Simulation summary

According to r2SCAN+rVV10 with HSE06 band edges, TiO₂(100) (P4₂/mnm) grown on RuAl₂(111) has a valence offset (film less substrate) of -3.55 eV and a conduction offset (film less substrate) of -0.77 eV.

At the r2SCAN+rVV10 with HSE06 band edges level, SrCu₂O₂(101) grown on CuBSe₂(101) shows a valence offset (film less substrate) of -0.30 eV and a conduction offset (film less substrate) of 0.45 eV.

At the r2SCAN+rVV10 with HSE06 band edges level, NdRhO₃(001) grown on LaSF(001) (remark: 4f levels left out) shows a valence offset (film less substrate) of 0.48 eV and a conduction offset (film less substrate) of 0.39 eV.

At the HSE06 hybrid DFT level, MgSiAs₂(110) grown on AgInS₂(110) (remark: this method missed its lab check) shows a valence offset (film less substrate) of 0.50 eV and a conduction offset (film less substrate) of 0.79 eV.

According to r2SCAN+rVV10 with HSE06 band edges, Pm-3m Ca3PN(110) on F-43m TbNiSb(110) (remark: 4f levels left out) has a valence offset (film less substrate) of 0.38 eV and a conduction offset (film less substrate) of 1.55 eV.

At the r2SCAN+rVV10 with dielectric-dependent hybrid r2SCAN band edges level, Fd-3m Si(110) on P-4m2 InGaP2(112) [zincblende (110)], fit 2 (remark: not checked against measurements) shows a valence offset (film less substrate) of 0.14 eV and a conduction offset (film less substrate) of -0.65 eV.

According to r2SCAN+rVV10 with HSE06 band edges, ZrS₂(0001) grown on SrIn₂O₄(100) has a valence offset (film less substrate) of 0.76 eV and a conduction offset (film less substrate) of -1.06 eV.

According to HSE06 hybrid DFT, CuInS₂(110) grown on Ga₂AsP(100) [zincblende (110)] (remark: not checked against measurements) has a valence offset (film less substrate) of -0.32 eV and a conduction offset (film less substrate) of -0.89 eV.